Calculated properties

Crystal & Symmetry & Functional & Mean distance between the Pd site and its first-shell neighbors [Å] \\
\hline
Ag3Pd3Sn2 & Pm, No. 6 & PBEsol & 2.864 \\